Computed values

Calculations on CaMg(TeO₃)₂ in C2/c with r2SCAN yield an energy of formation of -1.93 eV per atom.

Calculations on CaZrTaIr₂ in I4̄m2 with r2SCAN yield a calculated band gap of 0.00 eV.

Calculations on La₂Ni₄GaSb₃ in P4̄m2 with r2SCAN yield a quadrupole coupling size (Ga) of 29.3 MHz and a highest NQR line (Ga) of 14.6 MHz.

Calculations on CaAuIn₄ in Pmma with r2SCAN yield a states at Fermi level with spin-orbit coupling of 0.39 per eV per atom.

With r2SCAN, we obtain for Sr3Ag4Si4 in Immm a permittivity at 633 nm (ε1) of -0.69 and a permittivity at 633 nm (ε2) of 8.3.

Calculations on MgIn₂Te₄ in R3̄m with r2SCAN+rVV10 shifted to the HSE06 gap yield a refractive index at long wavelengths of 2.86, an electronic permittivity of 8.18, a refractive index at 589 nm of 3.23, a birefringence at long wavelengths of 0.301, a birefringence at 589 nm of 0.603 and an onset of direct absorption at 1 per μm of 1.55 eV.

Calculations on CaMoF₅ in C2/c with r2SCAN+U yield an electrons per atom (filled shells, Mo 4d) of 3.8, a band centre from the valence band top (filled shells, Mo 4d) of -2.79 eV, an electrons per atom (filled shells, F 2p) of 5.7 and a band centre from the valence band top (filled shells, F 2p) of -4.60 eV.

Calculations on Sc₃Zn₉Ga₂ in Immm with r2SCAN yield an interband ε2 (0.5 eV) of 87, an interband ε2 (0.75 eV) of 60, an interband ε2 (1 eV) of 39, an interband ε2 (1.25 eV) of 26, an interband ε2 (1.5 eV) of 23 and an interband ε2 (2 eV) of 18.

With r2SCAN+rVV10, we obtain for C₇H₉ClO₃ in P2₁ a hole mass (along b) of 14 m_e.

With r2SCAN, we obtain for Ni₃Sn₂ in R3̄m a states at the Fermi level of 0.56 per eV per atom.

Calculations on TaNbNiPd in P4mm with r2SCAN yield a nearest neighbours (Ta–Ni) of 2.57 Å, a nearest neighbours (Nb–Pd) of 2.71 Å and a nearest neighbours (Ta–Pd) of 2.71 Å.

With r2SCAN, we obtain for Ta₂RuB₂ in P4/mbm a states at the Fermi level of 0.35 per eV per atom.

Calculations on RbCu₂F₄ in I4₁/a with r2SCAN yield a volume of 15.4 Å³ per atom.

Calculations on Ca3Au4Zn2 in C2/m with r2SCAN yield a reflectance (450 nm) of 60 %, a reflectance (550 nm) of 59 %, a reflectance (633 nm) of 59 % and a reflectance (650 nm) of 59 %.

Calculations on Y₅As₄S in I4/m with r2SCAN yield a volume of 24.0 Å³ per atom.

Calculations on Y₂Co₁₂Si₇ in P6̄ with r2SCAN yield an energy of formation of -0.46 eV per atom.

Calculations on ScRhPdPt in Pmmm with r2SCAN yield a states at Fermi level with spin-orbit coupling of 1.00 per eV per atom.

With r2SCAN, we obtain for La₆CoRh₂Pt in R3 a bulk modulus of 45 GPa.

Calculations on Zr₂CuP in Amm2 with r2SCAN yield an elastic constant (C11) of 263 GPa, an elastic constant (C12) of 121 GPa, an elastic constant (C13) of 87.7 GPa, an elastic constant (C22) of 219 GPa, an elastic constant (C23) of 103 GPa and an elastic constant (C33) of 269 GPa.

With r2SCAN+U, we obtain for MnSe₂O₅ in C2/c a largest spin moment within a sphere of 4.26 μB.

Calculations on KCaAsI₆ in P312 with r2SCAN+rVV10 yield a nearest neighbours (As–I) of 2.88 Å, a nearest neighbours (Ca–I) of 3.10 Å and a nearest neighbours (K–I) of 3.45 Å.

With r2SCAN+rVV10 shifted to the HSE06 gap, we obtain for DySBr in Pmmn (remark: 4f levels left out) an onset of direct absorption at 1 per μm of 4.23 eV, a calculated onset above band gap of 0.48 eV, an onset of direct absorption at 10 per μm of 4.38 eV, a direct absorption at 589 nm of 0.00 per μm and an efficiency of an ideal solar cell 0.5 μm thick by direct absorption of 0.0 %.

With r2SCAN, we obtain for ZrNb₃ in Immm a bulk modulus of 144 GPa.

With r2SCAN+rVV10 shifted to the HSE06 gap, we obtain for LiBaYTe₃ in Cmcm a refractive index at 589 nm (along a) of 3.10, a refractive index at 589 nm (along b) of 2.88 and a refractive index at 589 nm (along c) of 2.91.

Calculations on BiAlO3 in P21/c with r2SCAN yield a quadrupole coupling size (Al) of 8.17 MHz and a highest NQR line (Al) of 2.40 MHz.

With r2SCAN+rVV10, we obtain for Li2Sn5Cl12 in C2/m an energy of formation of -1.36 eV per atom.

With r2SCAN, we obtain for the 193Ir Mössbauer spectrum of NiIrPt6 in I4/mmm an isomer shift against Ir metal (Ir) of -0.22 mm/s.

With r2SCAN, we obtain for LaY₂Ru in Pnma a magnetisation of 0.025 T and a spin polarisation at Fermi level of 13 %.

With r2SCAN, we obtain for Fe₃Co₅ in Cmmm an interband ε2 (3 eV) of 20 and an interband ε2 (5 eV) of 4.6.

With r2SCAN, we obtain for Pd7Al3 in C2/m an electrons per atom (filled shells, Pd 4d) of 9.4, a band centre from the Fermi level (filled shells, Pd 4d) of -3.21 eV, an electrons per atom (filled shells, Al 3p) of 2.0 and a band centre from the Fermi level (filled shells, Al 3p) of -4.03 eV.

Calculations on CsTaTeO6 in P312 with r2SCAN yield an electron density of states mass of 1.0 m_e, an effective density of conduction states at 300 K of 2.6e+19 per cm³, a distance to the next conduction band of 2.49 eV, a hole mass of 4.0 m_e, a hole density of states mass of 3.7 m_e and an effective density of valence states at 300 K of 1.8e+20 per cm³.

With r2SCAN+U shifted to the HSE06 gap, we obtain for MnPuF₆ in Fm3̄m a refractive index at long wavelengths of 1.65, an electronic permittivity of 2.71, a refractive index at 589 nm of 1.76, an onset of direct absorption at 1 per μm of 3.31 eV, a calculated onset above band gap of 0.63 eV and an onset of direct absorption at 10 per μm of 3.36 eV.